formula & symmetry & system & theory & remark & principal component of A(¹⁷O) with the smallest absolute value [MHz] & ¹⁷O principal hyperfine coupling constant (middle by magnitude) [MHz] & largest-magnitude principal value of the ¹⁷O hyperfine tensor [MHz] & core contribution to the ¹⁷O Fermi contact term [MHz] \\
\hline
theta-Al2O3 & C2/m & interstitial H next to interstitial H, charge +1, spin 1/2, about C1 symmetry, nucleus: O with 3 Al at 1.78 to 1.92 Å, 2.19 Å from the atom with the most spin & hybrid DFT (HSE06) & this charge is never the stable one & -31.5 & -31.7 & -53.3 & 5.15 \\
monoclinic zirconium oxide & P2$_{1}$/c & Ga$_{\mathrm{Zr}}$-N$_{\mathrm{O}}$ associate, charge -1, spin 1/2, on the O site with 3 Zr at a mean 2.09 Å, about C1 symmetry, nucleus: O with 1 Ga at 1.93 Å and 2 Zr at 2.01 to 2.13 Å, 2.82 Å from the atom with the most spin & hybrid DFT (HSE06) & this charge is never the stable one & -1.87 & -2.09 & -8.23 & 1.35 \\
baddeleyite-type hafnium dioxide & - & Si$_{\mathrm{Hf}}$-Ti$_{\mathrm{Hf}}$ associate, charge -1, spin 1/2, about C1 symmetry, nucleus: O with 1 Ti at 2.07 Å and 3 Hf at 2.17 to 2.26 Å, 2.07 Å from the atom with the most spin & hybrid DFT (HSE06) & - & -0.49 & 3.72 & 4.21 & -0.40 \\